With r²SCAN on HSE06 geometries, we obtain for Fe<sub>i</sub> in Si (charge 0, spin 1, about Td symmetry, nucleus: Si with 4 Si at 2.35 to 2.38 Å and 1 Fe at 2.74 Å, 2.74 Å from the atom with the most spin, mean of 6 alike) (remark: the isotropic part lacks core polarization) a ²⁹Si isotropic hf coupling (A<sub>xx</sub> + A<sub>yy</sub> + A<sub>zz</sub>)/3 of -4.11 MHz and an anisotropic part b of the silicon-29 hyperfine interaction (where A∥ = a + 2b) of 1.03 MHz.